Calculated properties

Calculations on the reaction Al(Cp)* → Al* + (Cp)* on Al/Co-terminated CoAl(110) with rev-vdW-DF2 yield a r(Al···C) of the scissile bond in the transition structure of 2.56 Å, an absolute value of the transition-state imaginary frequency, frozen slab of 71 cm-1, a net QTAIM charge on the adsorbate in the transition state of 0.43 e and a zero-point energy correction to the forward activation energy of -0.09 eV. Calculations on the I2 stacking fault on (0001) in a random hcp Ru0.917Ta0.083 alloy (without segregation) with RPBE on r²SCAN geometries (remark: the same calculation in r2SCAN missed its lab check) yield a fault energy per unit area of 457 mJ/m². Calculations on a Cl atom (bonded to Si of the surface) of reacted PCl3 (split into Cl2P (on Si) and Cl (on Si)) on hydrogen-passivated Si(100)-2×1 surface with a single H on every dimer atom (surface coverage 0.85 nm⁻²) with r²SCAN ΔSCF on r²SCAN+rVV10 geometries (remark: not checked against measurements; other products may be lower) yield a ΔBE(Cl 2p3/2) vs. Cl bonded to P in PCl3(g) of -2.44 eV, a ΔBE_initial(Cl 2p3/2) vs. Cl bonded to P in PCl3(g) of -0.80 eV and a final-state term of ΔBE(Cl 2p3/2) vs. gas-phase PCl3 (reference Cl bonded to P) of -1.64 eV. Calculations on Al on Hf's site in HfSiO4 [I41/amd] with HSE06 yield a nearest-neighbour Al–O distance, charge state +1 of 1.86 Å, an Al dopant offset from the lattice site at q = +1 of 0.46 Å, a nearest-neighbour Al–O distance, charge state -1 of 1.96 Å and an Al dopant offset from the lattice site at q = -1 of 0.28 Å. Calculations on a Ru(Al) center in aluminum nitride (net spin moment: 1 μB for charge 0, 2 μB for charge -1) with DD-r²SCAN (remark: the spin is unsure; such barriers missed their lab check, and real ones can be far lower) yield an electron capture barrier E_b (classical, CCD, initial charge state q = 0) of 1.36 eV and a nonradiative electron capture barrier in the Marcus approximation, charge state 0 before capture of 1.34 eV. With RPBE//r²SCAN+rVV10, we obtain for the reaction Ca* + 2 F* + SiBr4(g) → Ca vacancy + CaFBr(g) + SiFBr3(g) at a top Ca atom (originally bonded to 7 F) on CaF2(111) (1.52 nm² cell) (remark: r2SCAN+rVV10 missed its lab check on which materials etch) an energy of the overall reaction per atom removed of 3.98 eV. With rev-vdW-DF2, we obtain for an ordered monolayer of the thiol C11H24OS (R-SH → RS* + ½ H2, R = 11-hydroxyundecyl) on bare TiN(100) surface (surface density 3.2 molecules per nm², 2 in each cell) (remark: this kind of calculation missed its lab check; such changes were mostly too negative) a work function change upon coating of 1.00 eV. Calculations on an O atom (bonded to 2 Ga and 1 Zn; 3.82 Å from the defect) at interstitial H (charge -1; as H on metal; nearest metals Ga at 1.8 Å, In at 2.0 Å, Ga at 2.9 Å, In at 2.9 Å and In at 3.0 Å) in amorphous InGaZnO4 with LAK on r²SCAN geometries (remark: such values missed their lab check; a learned potential made the glass; usually not the lowest form at this charge) yield a ¹⁷O quadrupolar coupling constant C_Q of 4.34 MHz. With rev-vdW-DF2 on r²SCAN+rVV10 geometries, we obtain for one helium atom on defect-free free-standing single-layer hexagonal BN (remark: r2SCAN+rVV10 missed its lab check on the few such cases measured; partly strain, at r2SCAN+rVV10's lattice constant) an energy of the penetration transition state with respect to the free gas of 8.98 eV and a translocation barrier measured from the physisorption minimum of 9.00 eV. With RPBE//r²SCAN+rVV10, we obtain for the etch step (*Ge)2(*GeH)Ge(OH) + HF(g) + H2O(g) → (*Ge)2(*GeH)GeF + H2O(g) + H2O(g) (HF replacing OH, with H2O as the proton's relay) on Ge(100)-(2×1), with one OH and one H on each dimer, and every OH on the same side of the row (at a site where one Ge atom starts bonded to O at 1.80, Ge at 2.44, Ge at 2.45, Ge at 2.51 Å, 1.28 nm² cell) (remark: r2SCAN+rVV10 missed its lab check on barriers) an energy barrier from the adsorbed state of 0.50 eV, a transition-state energy relative to the separated reactants of -0.10 eV, a barrier for the reverse step, starting from the adsorbed products of 0.44 eV and an overall barrier height with desorption, max(E_j − E_i) for state j after state i of 0.50 eV. With r²SCAN+rVV10//rev-vdW-DF2, we obtain for SiHN(CH3)2* → N(CH3)2* + SiH* on Ni-terminated δ-Ni2Si(100) (b < a < c) (remark: the same calculation in rev-vdW-DF2 missed its lab check) an activation energy from the adsorbed reactant of 1.18 eV. Calculations on N-doped Ir(100) (one substitutional dopant, site 3.8 Å below the surface) (relaxed N position: off-site) with BEEF-vdW on rescaled rev-vdW-DF2 geometries (remark: the same calculation in rev-vdW-DF2 missed its lab check on pure metals; the real surface reconstructs, unlike this one) yield a substitution energy of N for Ir (N referenced to gas-phase NH3 minus 3/2 H2, Ir to solid Ir) of 4.73 eV. With CCSD(T)//ωB97X-D3(BJ), we obtain for the gas-phase reaction ScCl3 + CH3OH → Sc(CH3O)Cl2 + HCl (remark: the same calculation in ωB97M-V missed its lab check on transition metals' reaction enthalpies) a reaction enthalpy ΔH_r (298 K) of 7.6 kJ/mol. With PBE0-D3(BJ)//ωB97X-D3(BJ), we obtain for the gas-phase dissociation SiF2(OEt) → SiF2 + OEt (remark: not checked against measurements; a structure keeps a stray imaginary mode) a BDE at 0 K of 2.82 eV. Calculations on the gas-phase dissociation InClBr → InCl + Br with ωB97M-V//ωB97X-D3(BJ) (remark: not checked against measurements) yield a BDE at 0 K of 1.32 eV. With B3LYP-D4/C-PCM, we obtain for aqueous-phase Si–O bond scission in the SiO2 model cluster Si(OH)2F-OSi(OH)3 by H2O with the assistance of F⁻ (associative pathway, 3 additional explicit waters, etchant concentration 1 mol/L) (remark: this method missed its lab check) a free energy rise between the two structures that determine the ωB97M-V barrier (25 °C) of 74.1 kJ/mol. Calculations on the elementary step hfac* + CH3OH* → H(hfac)* + CH3O* over Ru(0001) (Hhfac: hexafluoroacetylacetone (enol), hfac: hexafluoroacetylacetonate) with optB88-vdW//rev-vdW-DF2 (remark: the same calculation in rev-vdW-DF2 missed its lab check; a lower minimum lies just before the saddle) yield an activation energy relative to the separately adsorbed reactants of 0.03 eV. With HSE06, we obtain for Bi adatom on freestanding monolayer 1T-PtSe2 a ground-state charge for electron chemical potential at midgap of 0.00 e, a most positive stable charge state of 1 e and a lower end of the range of stable charges of -1 e. Calculations on the gas-phase dissociative ionization e⁻ + SbCl2Br → SbCl2⁺ + Br + 2 e⁻ with r²SCAN-D4//ωB97X-D3(BJ) (remark: not checked against measurements) yield a thermodynamic threshold (T = 0 K) of 11.19 eV. With PBEsol, we obtain for YMgIn [#189] (structure optimized with r2SCAN) an areal ballistic conductance for transport normal to the (0001) plane of 0.131 ×10¹⁵ S/m², an areal ballistic conductance for transport normal to the (10-10) plane of 0.0714 ×10¹⁵ S/m², an areal ballistic conductance for transport normal to the (11-20) plane of 0.0704 ×10¹⁵ S/m² and an areal ballistic conductance for transport normal to the (10-11) plane of 0.117 ×10¹⁵ S/m². Calculations on the gas-phase oxidative addition Rh(MeCp) + H2 → RhH2(MeCp) with PW6B95-D3(BJ)//ωB97X-D3(BJ) (remark: the same calculation in ωB97M-V missed its lab check on transition metals' reaction enthalpies) yield a reaction enthalpy ΔH_r (298 K) of -110.5 kJ/mol. Calculations on a B(Sb) center in gallium antimonide (atoms exchanged with reservoirs of the pure elements) with HSE06 (remark: an unsure finite-size correction; not checked against measurements) yield a formation energy with the Fermi level at midgap of 1.82 eV, an energetically most favorable charge state, Fermi level halfway between VBM and CBM of -2 e and a formation energy E_f of the defect with charge -2 for a Fermi level at the top of the valence band of 2.70 eV. With RPBE on rescaled r²SCAN geometries, we obtain for the bound C–vacancy pair, with the vacancy on the Al site, in rhodium aluminide [#221] (remark: not checked against measurements) a base-10 logarithm of the number of vacancies per host atom needed to bind half of the carbon atoms at 100 °C of -6.2, a base-10 logarithm of the number of vacancies per host atom needed to bind half of the carbon atoms at 400 °C of -3.8 and a base-10 logarithm of the number of vacancies per host atom needed to bind half of the carbon atoms at 800 °C of -2.7. With HSE06, we obtain for an O(i) center in β-gallium(III) oxide (spin-1/2 center with charge -1 and approximate inversion symmetry (C_i)) (remark: this charge is never the stable one) a combined contribution of all gallium atoms to the net spin magnetisation of -0.03 electrons and a combined contribution of all oxygen atoms to the net spin magnetisation of 1.03 electrons. With harmonic transition-state theory on r²SCAN+rVV10//rev-vdW-DF2, we obtain for the reaction Ta((CH3)3CN)(N(CH3)2)(NH2)* → Ta((CH3)3CN)(N(CH3)2)* + NH2* on N-terminated ε-TaN(10-11) (remark: the same calculation in rev-vdW-DF2 missed its lab check on barriers) a base-10 logarithm of the forward reaction rate constant in s⁻¹ at 200 °C of 2.2, a base-10 logarithm of the forward reaction rate constant in s⁻¹ at 300 °C of 4.1, a base-10 logarithm of the forward reaction rate constant in s⁻¹ at 400 °C of 5.5 and a log10 of the reverse rate coefficient in s⁻¹ per surface site at 300 °C, for unit coverages of the reacting species of 2.4. Calculations on an In atom (bonded to 5 O; 3.59 Å from the defect) at an O vacancy holding one H (charge +1; as H on metal; the missing O was bonded to 3 In; nearest metals In at 1.9 Å, In at 2.2 Å, In at 2.8 Å, In at 3.3 Å and In at 3.6 Å) in amorphous In-Ga-Zn-O (In:Ga:Zn = 10:1:1) with r2SCAN (remark: not checked against measurements; a learned potential made the glass; without the cell's charged background, about 0.2 eV higher per unit of positive charge; with the core hole its sign may differ) yield an In 1s XPS binding energy shift (initial-state approximation) referenced to the mean of all In sites in the defect-free film of 0.18 eV and an initial-state indium 1s core-electron binding energy minus that of the same atom without the defect of 0.11 eV. Calculations on wurtzite-type Al0.75Sc0.25N with gallium substituted on 8.33% of the cation sites ((0001) epitaxial film, 0% biaxial strain, alloy modeled by one Al32Sc12Ga4N48 SQS) with LDA (remark: not checked against measurements) yield a static k value perpendicular to the c-axis at fixed strain of 9.54 and an ε_33^S (static) of 12.51. With r2SCAN, we obtain for the bound N–vacancy pair, with the vacancy on the Si site, in nickel monosilicide [#62] (2 Si and 2 Ni around N, with one Ni hop giving V_Ni + Ni_Si) (remark: rough, from a coarse k-mesh) a defect relaxation volume of 0.5 Å³. With r2SCAN, we obtain for Ta substituted at the Ti position in non-crystalline Ti47N33O20 (mean value over the sites sampled) (remark: not checked against measurements; a learned potential made the glass; sites were chosen for an easy hop of the host's atom) a binding energy to a neighboring Ti vacancy (positive = attractive) of 0.14 eV, a barrier to jump into a neighbouring Ti vacancy of 1.19 eV and a ΔQ relative to Ti self-diffusion (ΔE_m − E_b, vacancy mechanism, E_b > 0 for attraction) of 0.13 eV. Calculations on the gas-phase reaction Si(CH3)3(OCH3) + Si(NH2)(OSiH3)3 → Si(CH3)3(NHSi(OSiH3)3) + CH3OH (second reactant: a molecular model of an amino group on oxide; surface modeled: silicon oxynitride) with PBE0-D3(BJ)//ωB97X-D3(BJ) (remark: not checked against measurements) yield a reaction enthalpy ΔH_r (298 K) of 23.5 kJ/mol. Calculations on a surface O atom (bonded to H and 2 Al, and to Si of the adsorbate; donating 2 H bonds to O; 0.1 Å above the adsorbate-free surface's top heavy atom) beside intact adsorbed SiF2 on hydroxylated α-Al2O3 (0001) facet with bridge-bonded OH at a surface concentration of 15.3/nm² (surface coverage 0.73 nm⁻²) with r²SCAN on r²SCAN+rVV10 geometries yield a ground-state q_Bader(O) of -1.56 e and a Bader charge of O with the core hole (hole charge included) of -0.97 e. Calculations on As on S's site in 2H-MoS2 [P63/mmc] with r²SCAN+rVV10 with HSE06 band edges + a hydrogenic model with r²SCAN's band mass (remark: this method missed its lab check) yield an acceptor ionization energy (-/0) of 0.09 eV and a (-/0) defect level below the bottom of the conduction band of 1.39 eV.